{"formula": "an adlayer of CH on Al/Cu-terminated θ-CuAl2(101)", "case": "1.41 nm² cell", "xc": "RPBE//rev-vdW-DF2", "remark": "not checked against measurements; the surface itself rearranges; may be far too high, as forms that rebuild the surface were set aside", "mean formation energy per adsorbate (8.5 per nm², against CH4(g) and H2(g)) [eV]": 2.02, "mean formation energy per adsorbate (9.2 per nm², against CH4(g) and H2(g)) [eV]": 2.01}
{"formula": "an adlayer of Me-amd on Al-terminated Ni2Al3(10-11)", "case": "1.93 nm² cell, Me-amd: N,N'-dimethylacetamidinate", "xc": "RPBE//rev-vdW-DF2", "remark": "not checked against measurements; a forced packing, past saturation", "mean formation energy per adsorbate (4.1 per nm², against CH4(g), NH3(g) and H2(g)) [eV]": 5.52}
{"formula": "layer of adsorbed C5H7O2 on a Rh(100) slab", "case": "1.82 nm² cell, acac: acetylacetonate", "xc": "rev-vdW-DF2", "remark": "not checked against measurements", "mean formation energy per adsorbate (3.9 per nm², against CH4(g), H2O(g) and H2(g)) [eV]": 4.57, "mean formation energy per adsorbate (4.4 per nm², against CH4(g), H2O(g) and H2(g)) [eV]": 4.87, "mean formation energy per adsorbate (5.0 per nm², against CH4(g), H2O(g) and H2(g)) [eV]": 5.08}
{"formula": "adsorbed carbon atoms on the Al/Cu-terminated η2-CuAl(001) surface, indexed with b < c < a", "case": "1.23 nm² cell", "xc": "RPBE//rev-vdW-DF2", "remark": "not checked against measurements; the surface itself rearranges", "mean formation energy per adsorbate (8.1 per nm², against CH4(g) and H2(g)) [eV]": 2.57, "mean formation energy per adsorbate (10.6 per nm², against CH4(g) and H2(g)) [eV]": 2.93}
{"formula": "adlayer of NiCp on Al-terminated NiAl(100)", "case": "1.49 nm² cell", "xc": "rev-vdW-DF2", "remark": "not checked against measurements", "mean formation energy per adsorbate (4.7 per nm², against Ni(s), CH4(g) and H2(g)) [eV]": 4.71}
{"formula": "SiF on Ti5Si3(0001) with mixed Si/Ti termination", "case": "1.44 nm² cell", "xc": "rev-vdW-DF2", "remark": "not checked against measurements", "mean formation energy per adsorbate (9.7 per nm², against HF(g), SiH4(g) and H2(g)) [eV]": -1.54, "mean formation energy per adsorbate (12.5 per nm², against HF(g), SiH4(g) and H2(g)) [eV]": -1.43, "mean formation energy per adsorbate (13.2 per nm², against HF(g), SiH4(g) and H2(g)) [eV]": -1.40, "mean formation energy per adsorbate (14.6 per nm², against HF(g), SiH4(g) and H2(g)) [eV]": -1.30}
{"formula": "adlayer of EtCp on Ir(100)", "case": "1.86 nm² cell", "xc": "RPBE//rev-vdW-DF2", "remark": "not checked against measurements; a forced packing, past saturation", "mean formation energy per adsorbate (3.2 per nm², against CH4(g) and H2(g)) [eV]": 7.75, "mean formation energy per adsorbate (3.8 per nm², against CH4(g) and H2(g)) [eV]": 8.26}
{"formula": "adlayer of ZrCp on Al-terminated D023-ZrAl3(110)", "case": "1.47 nm² cell", "xc": "optB88-vdW//rev-vdW-DF2", "remark": "not checked against measurements", "mean formation energy per adsorbate (0.7 per nm², against Zr(s), CH4(g) and H2(g)) [eV]": 3.42, "mean formation energy per adsorbate (1.4 per nm², against Zr(s), CH4(g) and H2(g)) [eV]": 3.40, "mean formation energy per adsorbate (2.0 per nm², against Zr(s), CH4(g) and H2(g)) [eV]": 3.41, "mean formation energy per adsorbate (2.7 per nm², against Zr(s), CH4(g) and H2(g)) [eV]": 3.49, "mean formation energy per adsorbate (3.4 per nm², against Zr(s), CH4(g) and H2(g)) [eV]": 3.74, "mean formation energy per adsorbate (4.1 per nm², against Zr(s), CH4(g) and H2(g)) [eV]": 3.98}
{"formula": "C2H5 on RuAl(110) with mixed Al/Ru termination", "case": "1.01 nm² cell", "xc": "r²SCAN+rVV10//rev-vdW-DF2", "remark": "not checked against measurements; the slab's lower magnetic state isn't used", "mean formation energy per adsorbate (1.0 per nm², against CH4(g) and H2(g)) [eV]": 0.74, "mean formation energy per adsorbate (2.0 per nm², against CH4(g) and H2(g)) [eV]": 0.68, "mean formation energy per adsorbate (3.0 per nm², against CH4(g) and H2(g)) [eV]": 0.71, "mean formation energy per adsorbate (3.9 per nm², against CH4(g) and H2(g)) [eV]": 0.69, "mean formation energy per adsorbate (4.9 per nm², against CH4(g) and H2(g)) [eV]": 0.96, "mean formation energy per adsorbate (5.9 per nm², against CH4(g) and H2(g)) [eV]": 1.15}
{"formula": "adlayer of PtCp on Pt(111)", "case": "1.69 nm² cell", "xc": "optB88-vdW//rev-vdW-DF2", "remark": "not checked against measurements; lies above a mixture of thinner and denser layers in rev-vdW-DF2", "mean formation energy per adsorbate (1.8 per nm², against Pt(s), CH4(g) and H2(g)) [eV]": 5.17, "mean formation energy per adsorbate (3.0 per nm², against Pt(s), CH4(g) and H2(g)) [eV]": 5.32}